{"formula": "scandium gallium oxide Sc4Ga2O", "case": "film with its surfaces parallel to the (100) planes, about 8 Å thick (on the ordered crystal's own axes), with Y for the outermost Sc", "xc": "HISS", "work function [eV]": 3.16}
{"formula": "Sr2AuBi intermetallic", "case": "film with its surfaces parallel to the (110) planes, about 8 Å thick, with Sb for the outermost Bi", "xc": "optB88-vdW", "remark": "doubtful", "work function [eV]": 3.27}
{"formula": "Zr3Ti3Ge2Si", "sg": "P-62m", "case": "(10-10) surface, 12.1 Å film", "xc": "DFT (r2SCAN)", "work function [eV]": 3.51}
{"formula": "TiMo3 intermetallic", "case": "film with its surfaces parallel to the (010) planes, about 9 Å thick ({110} on the underlying cubic axes), with Nb for the outermost Ti", "xc": "DFT (PBEsol)", "work function [eV]": 4.61}
{"formula": "CuGePS", "sg": "R3m", "case": "(11-20) surface, 5.6 Å film", "xc": "DFT (PBEsol)", "work function [eV]": 5.32}
{"formula": "Ti2MoAl3 intermetallic", "case": "film with its surfaces parallel to the (100) planes, about 8 Å thick (on the ordered crystal's own axes), with Ge for the outermost Al", "xc": "vdW-DF-cx", "work function [eV]": 3.79}
{"formula": "NbMo5", "sg": "C2/m", "case": "(010) surface, 4.5 Å film", "xc": "WC", "work function [eV]": 4.13}
{"formula": "Y3GeC(100) surface", "sg": "Cmcm, No. 63", "case": "5.5 Å film", "xc": "mBEEF", "remark": "doubtful: the cells may differ in a second way, such as a distortion that only some of them made, so their differences needn't come from the stated change", "work function [eV]": 2.78}
{"formula": "Ti5IrGa2 intermetallic", "sg": "I4/mmm, No. 139", "case": "(100) face, 9.0 Å film", "xc": "MS1", "work function [eV]": 4.50}
{"formula": "Sc6Si2C", "sg": "Fm-3m", "case": "(111) surface, 10.0 Å film", "xc": "HSE12s", "work function [eV]": 3.78}
{"formula": "Cu3Sn2Bi intermetallic", "sg": "P63/mmc, No. 194", "case": "(10-10) face, 7.3 Å film", "xc": "hybrid DFT (HSE06)", "remark": "doubtful", "work function [eV]": 4.37}
{"formula": "CaCuZnAl intermetallic", "sg": "R3m, No. 160", "case": "(11-20) face, 4.2 Å film", "xc": "DFT (r2SCAN)", "work function [eV]": 3.77}
{"formula": "cobalt gallium germanide Co4Ga3Ge", "sg": "P4/mmm, No. 123", "case": "(110) face, 6.0 Å film", "xc": "DFT (r2SCAN)", "remark": "doubtful", "work function [eV]": 4.73}
{"formula": "TiCo2Al2", "sg": "R3m", "case": "(11-20) surface, 4.1 Å film", "xc": "DFT (PBEsol)", "work function [eV]": 4.01}
{"formula": "Y4PdNi intermetallic", "sg": "C2/c, No. 15", "case": "(001) face, 10.2 Å film", "xc": "r2SCAN+rVV10", "work function [eV]": 3.08}
{"formula": "CoPdNi intermetallic", "sg": "C2/m, No. 12", "case": "(100) face, 10.6 Å film", "xc": "DFT (PBEsol)", "work function [eV]": 4.88}
{"formula": "Y3NiIn2Ga3 intermetallic", "sg": "P-62m, No. 189", "case": "(10-10) face, 12.3 Å film", "xc": "HISS", "work function [eV]": 3.62}
{"formula": "cobalt germanide Co3Ge2", "sg": "R-3m, No. 166", "case": "(10-11) face, 8.3 Å film", "xc": "DFT (r2SCAN)", "remark": "doubtful", "work function [eV]": 4.64}
{"formula": "IrRh3 intermetallic", "sg": "Pmmm, No. 47", "case": "(110) face, 4.4 Å film", "xc": "DFT (r2SCAN)", "work function [eV]": 5.30}
{"formula": "Y3PdIn2Al3 intermetallic", "sg": "P-62m, No. 189", "case": "(10-10) face, 6.2 Å film", "xc": "DFT (r2SCAN)", "work function [eV]": 3.45}
{"formula": "Mg5Y intermetallic", "sg": "R32, No. 155", "case": "(10-10) face, 4.8 Å film", "xc": "mTASK", "work function [eV]": 3.35}
{"formula": "NbZrCAs(11-20) surface", "sg": "P-3m1, No. 164", "case": "8.4 Å film", "xc": "optB88-vdW", "remark": "doubtful: the differences between the cells may be largely numerical noise or rounding", "work function [eV]": 4.17}
{"formula": "lanthanum aluminum carbide LaAl2C2", "sg": "P-3m1, No. 164", "case": "(10-11) face, 5.5 Å film", "xc": "DFT (r2SCAN)", "work function [eV]": 2.12}
{"formula": "platinum digermanide (PtGe2)", "case": "film with its surfaces parallel to the (110) planes, about 11 Å thick, with Ir for the outermost Pt", "xc": "rMS-RPBEl", "work function [eV]": 4.59}